{"compound": "Na6HfF12", "space_group": "P-1", "method": "HSE", "theoretical band gap [eV]": 2.10}
{"compound": "KCo2RhCl8", "space_group": "R-3", "method": "r2SCAN+U+rVV10", "theoretical band gap [eV]": 1.88}
{"compound": "MgMnBr4", "space_group": "P2/m", "method": "HSE", "theoretical band gap [eV]": 4.47}
{"compound": "ZnGaON", "space_group": "P3m1", "method": "HSE", "theoretical band gap [eV]": 0.96}
{"compound": "C6H4N8O3", "space_group": "C2/c", "method": "HSE", "theoretical band gap [eV]": 3.57}
{"compound": "RbGaH2", "space_group": "Pnma", "method": "r²SCAN", "theoretical band gap [eV]": 1.76}
{"compound": "Ag2CdGeTe4", "space_group": "I-42m", "method": "HSE", "theoretical band gap [eV]": 0.56}
{"compound": "AgCuHfSe3", "space_group": "Cmcm", "method": "r²SCAN", "theoretical band gap [eV]": 0.54}